{"compound": "RbMnTe2", "space_group": "I-4m2", "method": "r²SCAN+rVV10", "hyperbolic window width [eV]": 0.00, "average interband dielectric loss factor ε″ over the 800–2500 nm band": 6.0}
{"compound": "C16H12I2", "space_group": "R-3m", "method": "r²SCAN+rVV10", "E(VB) − E(VB−1) [eV]": 0.00}